{"compound": "amorphous InGaZnO4 of low density (4.75 g/cm³)", "system": "O atom (neighbours Zn at 1.87 Å (which has 4 O), In at 2.03 Å (4 O), In at 2.05 Å (5 O); 2.51 Å from the defect) at an O vacancy holding one H (charge +1; as H on metal; the missing O was bonded to 3 In; nearest metals In at 2.2 Å, In at 2.2 Å, In at 3.0 Å, Zn at 3.2 Å and In at 3.7 Å)", "method": "HSE06 on r2SCAN geometries", "remark": "such values missed their lab check; a learned potential made the glass", "¹⁷O quadrupolar coupling constant C_Q [MHz]": 5.77, "asymmetry parameter η of the electric field gradient tensor": 0.51}